DFT results

Formula & Symmetry & Method & Remark & ΔH_mix relative to BN (F-43m) and InN (F-43m) [meV atom⁻¹] \\
\hline
InBN2 & P-4m2 & PBEsol & doubtful: the cell and its end members may not have kept one structure & 592.0 \\